Compound; Case; Functional; Remark; C_Q (e²qQ/h) of ⁶⁷Zn [MHz]
amorphous oxide of Ga and Zn in the atomic ratio 1:2; "Zn atom (bonded to 4 O; 2.46 Å from the defect) at interstitial H (charge -1; as a hydroxyl; nearest metals Zn at 2.2 Å, Zn at 2.4 Å, Zn at 2.5 Å, Zn at 2.6 Å and Zn at 2.7 Å)"; HSE06 on r2SCAN geometries; "such values missed their lab check; a learned potential made the glass; metals trap two of the electrons, and in HSE06 such forms are almost never as stable as charge +1; includes a lasting rearrangement of the glass"; 27.6
amorphous Ga-Zn oxide (Ga:Zn = 1:5); "Zn atom (bonded to 4 O; 2.50 Å from the defect) at an O vacancy holding two H (charge +2; as one H on metal and a hydroxyl; the missing O was bonded to 4 Zn; nearest metals Zn at 1.9 Å, Zn at 1.9 Å, Zn at 2.3 Å, Zn at 2.9 Å and Zn at 3.1 Å)"; HSE06 on r2SCAN geometries; "such values missed their lab check; a learned potential made the glass; the sign means little, as η is near 1"; -23.2